| Formula | Case | Method | Remark | Mean Born effective charge of Mn [e] | Mean Born effective charge of Hf [e] | Mean Born effective charge of O [e] |
|---|---|---|---|---|---|---|
| P42/nmc tetragonal HfO₂, Mn on 6.25% of cation sites, compensating O vacancies on 3.12% of O sites | σ = 0, single SQS configuration, Hf₃₀Mn₂O₆₂ | r²SCAN+rVV10 | the tetragonal cell is distorted, and is tetragonal only on average | 2.49 | 5.20 | -2.60 |